Calculated properties

r2SCAN with a full core hole run on amorphous In-Ga-Zn oxide (In:Ga:Zn = 5:1:3), O atom (neighbours In at 2.06 Å (which has 6 O), In at 2.07 Å (5 O), In at 2.08 Å (5 O)), defect-free, quenched sample 3, 1 eV broadening, energy scale calibrated to ZnO's measured peak (remark: not checked against measurements; a learned potential made the glass) finished: O K-edge absorption intensity at the top of peak 1 of 3 (as a cross section) = 0.75 Mb, X-ray absorption cross-section σ at the 2nd of 3 O K-edge peaks = 0.89 Mb, oxygen K-edge X-ray absorption cross section at peak 3 of 3 = 0.65 Mb
r2SCAN with a full core hole run on amorphous In-Ga-Zn-O (In:Ga:Zn = 2:1:1), O atom (neighbours Zn at 1.86 Å (which has 3 O), In at 2.19 Å (5 O), In at 2.28 Å (5 O), In at 2.47 Å (6 O); 3.86 Å from the defect) at an O vacancy (charge 0; the missing O was bonded to 3 In and 1 Ga; nearest metals In at 1.5 Å, In at 1.9 Å, Ga at 2.4 Å, In at 2.8 Å and Zn at 3.2 Å), convolved with a 1 eV broadening function, energies calibrated on the observed peak of ZnO (remark: not checked against measurements; a learned potential made the glass; includes a lasting rearrangement of the glass) finished: O K-edge absorption intensity at the top of peak 1 of 3 (as a cross section) = 1.19 Mb, X-ray absorption cross-section σ at the 2nd of 3 O K-edge peaks = 0.73 Mb, oxygen K-edge X-ray absorption cross section at peak 3 of 3 = 0.39 Mb